Computed values

Calculations on a Hf atom (bonded to 6 O at 1.94 to 2.70 Å; 2.3 Å from the defect's centre; 1.4 Å into the amorphous HfO2 from the SiO2/HfO2 interface nearest the channel's upper face) at an O vacancy (charge +2; 0.6 Å into the amorphous SiO2 from the SiO2/HfO2 interface nearest the channel's upper face) in a stack of HfO₂/SiO₂ (IL)/Si(110) with PBEsol ΔSCF on HSE06 geometries (remark: atoms' shifts narrowly missed their lab check; one small model of the interface; includes a wider rearrangement of the stack; without the defect, a final state kept from drawing electrons into an empty level; a final state kept from drawing electrons into an empty level; the frozen core made Hf's shifts 21% too large in test molecules) yield a Hf 4f core-level shift (CLS) referenced to the same atom in the defect-free cell of 0.58 eV, a Hf 4f binding-energy shift excluding final-state screening, vs. the same atom with no defect of 0.58 eV and a ΔEB^final(Hf 4f), screening term only, vs. the same atom without the defect of 0.00 eV.
Calculations on a Hf atom (bonded to 1 H at 2.03 Å and 6 O at 2.05 to 2.19 Å; bonded to the added H; 3.5 Å into the amorphous HfO2 from the interface) at interstitial H (charge -1; 5.2 Å into the amorphous HfO2 from the interface) in a stack of amorphous HfO₂ on an amorphous SiO₂ substrate with HSE06 ΔSCF (remark: atoms' shifts narrowly missed their lab check; one small model of the interface; includes a wider rearrangement of the stack; the frozen core made Hf's shifts 21% too large in test molecules) yield a Hf 4f core-level shift (CLS) referenced to the same atom in the defect-free cell of -0.30 eV.